RPBE//rev-vdW-DF2 gives the reaction Ru(acac)2(CO)2* → Ru(CH3C(O)CHC(CH2)O)(acac)(CO)2* + H* on Ru(10-15) predosed with 5.9 Al per nm² (1.69 nm² cell, acac: acetylacetonate) an activation energy from the adsorbed reactant of 0.67 eV and a transition-state energy relative to the gas-phase reactant of -0.76 eV. optB88-vdW//rev-vdW-DF2 predicts that the reaction Mo(PhEt)2* → Mo(cyclo[C(CHCH3)CHCHCHCHCH])(PhEt)* + H* on Mo(321) (PhEt: ethylbenzene) (remark: the same calculation in rev-vdW-DF2 missed its lab check; an adsorbate's ring lies on the surface, and has nearly left its metal) has an activation energy from the adsorbed reactant of 0.51 eV. RPBE//rev-vdW-DF2 predicts that the reaction IrCp(CO)2* → IrCp(CO)* + CO* on Ir(211) precovered with 7.7 NH per nm² (surface cell area 1.82 nm²) has an activation energy from the adsorbed reactant of 0.74 eV, a transition-state energy relative to the gas-phase reactant of 0.56 eV and a transition-state destabilization relative to the clean surface, both energies referenced to the gas (positive = less stable) of 3.17 eV. r2SCAN+rVV10//rev-vdW-DF2 gives SiClN(CH3)2* → SiN(CH3)2* + Cl* on Co/Si-terminated CoSi2(110) (remark: the same calculation in rev-vdW-DF2 missed its lab check) an activation energy from the adsorbed reactant of 0.51 eV.